DFT results

Formula & System & Functional & Remark & Atomic p spin population ρ$_p$ (PAW sphere) [electrons] \\
\hline
monoclinic HfO$_2$ & $\mathrm{Co_{Hf}}$ defect, charge +2, spin 3/2, about C1 symmetry, nucleus: O with 1 Co at 1.97 Å and 2 Hf at 2.30 to 2.44 Å, 1.97 Å from the atom with the most spin & HSE & a lower, rearranged state exists; the ground state is unsure & 0.726 \\